gas-phase reaction Sn(NEtMe)4 + HF → SnF(NEtMe)3 + HNEtMe / ωB97M(2)//PBE0-D3(BJ) (remark: not checked against measurements) / reaction enthalpy change, ΔH_rxn (298 K): -72.2 kJ mol⁻¹